Calculated properties

## Rb2NaPuCl6 in P2_1/c, #14
r2SCAN+U results
volume per atom: 30.8 Å^3/atom

## TiPtAl in P-62c, #190
DFT-r2SCAN results
plasma frequency: 1.46 eV
vF,rms: 1.67 ×10⁵ m/s
ρ0 × λ: 42.1 ×10⁻¹⁶ Ω m²
lowest plasma frequency ωp: 1.11 eV
maximum Drude plasma frequency: 1.97 eV
ρ0λ along the best axis: 26.5 ×10⁻¹⁶ Ω m²

## La6Ru3Te in P2_1/m, #11
DFT-r2SCAN results
ΔHf: -0.58 eV per atom

## Ca2YRuO6 in Pc
DFT-r2SCAN results
n-type DOS effective mass: 9.1 m_e
effective density of states for electrons at room temperature: 6.9e+20 cm^-3
splitting between the lowest CB and the next like-spin CB: 0.00 eV
hole effective mass: 12 m_e
hole DOS effective mass: 11 m_e
300 K effective density of valence-band states NV: 9.1e+20 cm^-3

## MgGaSn2 in Cmmm, #65
DFT-r2SCAN results
5p-projected electron count per Sn site in the occupied bands: 2.7
barycentre of the filled part of the Sn 5p band referenced to the Fermi energy: -3.28 eV

## C13H13NO6 in P-1
r2SCAN+rVV10 results
ΔE(VB1–VB2): 0.28 eV

## La5Zn2Ga in I4/mcm
DFT-r2SCAN results
nearest-neighbour spacing d(Zn–Zn): 2.55 Å
La–Zn nearest-neighbor distance: 3.15 Å
La–Ga nearest-neighbor distance: 3.27 Å

## Ba4SnTeBr2 in P2/m
r2SCAN+rVV10 results
CIELAB lightness: 53
a* coordinate in CIELAB color space: 1
b* (CIELAB color): 4
colour coordinate C* (CIELAB): 4